We ran PET-OMat-S (machine-learned potential) on AlCo₃Sc₂ [R3̄m] and found that its formation energy per atom is -0.43 eV per atom.